Task: estimate the PBEsol result for Mg4OTe3 (R3m).
Answer: lowest ω_opt(Γ) (< 0 if imaginary) -175.4 cm^-1

Q: What does GFN1-xTB (tight binding) give for Al4P3As (P-4m2) (+2% biaxial strain in the (001) plane)?
A: The lowest ω_opt(Γ) (< 0 if imaginary) is 79.32 cm^-1.

Task: estimate the vdW-DF3-opt1 result for Ca2SrSSe2 (Immm).
Answer: lowest ω_opt(Γ) (< 0 if imaginary) 107.5 cm^-1

Q: What does r2SCAN give for NbAl3O7 (Cmcm)?
A: The lowest ω_opt(Γ) (< 0 if imaginary) is -163.2 cm^-1, the mean clamped-ion dielectric constant is 3.751 and the directionally averaged long-wavelength refractive index is 1.937.